First-principles data

Q: What does DFT (r2SCAN) give for an ordered substitutional alloy with N occupying 1/8 of the P sites in InP (space group F-43m) (cell formula In₈P₇N, SG F-43m, charge 0, tensile axis [111], other σij = 0) (remark: past the peak, where the crystal may have given way)?
A: The distance between the In-N neighbours that the load stretches most (at 10.3% tensile strain) is 3.514 Å.